How well do first-principles methods describe BiXeF9 (P-1)?

Density. In the lab it is 4.69 g/cm³ (single crystal, calculated from X-ray cell, X-ray diffraction). Calculations give 5.16 g/cm³ with r²SCAN+rVV10.